Calculated properties

Q: What does DFT (r2SCAN) give for interstitial B in quartz (SiO2) [P3221, no. 154] (charge -1, C1 symmetry, local vibrational mode: the 2nd highest of 2, an asymmetric Si-B-Si stretch, in a phonon gap)?
A: The proportion of the vibrational mode's kinetic energy localised on the boron of the defect is 0.69, the mode KE fraction on one Si (1.96 Å from defect B) is 0.13, the mode KE fraction on one Si (1.97 Å from defect B) is 0.08 and the vibration angle of the defect's B atom with respect to the c-axis is 64 deg.

Q: What does DFT (r2SCAN) give for the O–H complex (O_i–H_i) in HfO2 [Pca21, no. 29] (charge +1, at a 3-fold site of O, C1 symmetry, local vibrational mode: the 2nd highest of 4, mainly a stretch of O-O) (remark: the structure may be metastable in r2SCAN)?
A: The modal KE fraction (O neighbor, 1.45 Å from defect O) is 0.52 and the proportion of the vibrational mode's kinetic energy localised on the oxygen of the defect is 0.46.

Task: estimate the DFT (r2SCAN) result for B on Si's site next to Ge on Si's site in diamond cubic Si [Fd-3m] (charge -1, C3v symmetry, local vibrational mode: the 2nd highest of 2).
Answer: proportion of the vibrational mode's kinetic energy localised on the boron of the defect 0.82, fraction of the mode's kinetic energy on a Si atom 2.08 Å from the defect's B atom (largest fraction among 3 such atoms) 0.04, fraction of the mode's kinetic energy on a Si atom 2.08 Å from the defect's B atom (2nd largest fraction among 3 such atoms) 0.04, kinetic energy fraction of the mode localised on the 3rd largest contributor of the 3 Si neighbours at 2.08 Å from the defect B 0.04, mode KE fraction on one Ge (2.15 Å from defect B) 0.03 and angle between ⟨111⟩ and the displacement of the defect B atom 0 deg

Q: What does DFT (r2SCAN) give for the Zr–C complex (Zr_Ga–C_O) in β-Ga2O3 [C2/m, no. 12] (charge -1, at a 6-fold site of Ga and a 4-fold site of O, C1 symmetry, local vibrational mode: the only one, mainly a stretch of Ga-C)?
A: The proportion of the vibrational mode's kinetic energy localised on the carbon of the defect is 0.89 and the mode KE fraction on one Ga (1.86 Å from defect C) is 0.04.

Q: What does DFT (r2SCAN) give for the C–C complex (C_Si–C_N) in β-Si3N4 (charge +1, C1 symmetry, local vibrational mode: the 2nd highest of 4, in a phonon gap) (remark: the structure may be metastable in r2SCAN)?
A: The squared amplitude of the normalized mass-weighted eigenvector on a N atom close to the defect is 0.03.

Task: estimate the DFT (r2SCAN) result for the O–C complex (O_i–C_Si) in 4H-SiC (4H polytype, charge 0, C1 symmetry, local vibrational mode: the 5th highest of 6, in a phonon gap).
Answer: mode KE fraction on one C (1.41 Å from defect O) 0.02

Task: estimate the DFT (r2SCAN) result for the P–Ca complex (P_N–Ca_Ga) in GaN (charge +1, C1 symmetry, local vibrational mode: the 2nd highest of 3, in a phonon gap).
Answer: squared amplitude of the normalised mass-weighted eigenvector on one N atom at a distance of 1.82 Å from the defect P 0.61, proportion of the vibrational mode's kinetic energy localised on the phosphorus of the defect 0.18 and mode KE fraction on one Ga (2.15 Å from defect P) 0.08

Q: What does DFT (r2SCAN) give for the H–Al complex (H_i–Al_Hf) in HfZrO4 [Pc, no. 7] (polar orthorhombic phase, Hf and Zr in alternate (001) planes, charge -2, C1 symmetry, local vibrational mode: the 3rd highest of 3)?
A: The proportion of the vibrational mode's kinetic energy localised on the hydrogen of the defect is 0.93 and the squared amplitude of the normalised mass-weighted eigenvector on one O atom at a distance of 2.28 Å from the defect H is 0.03.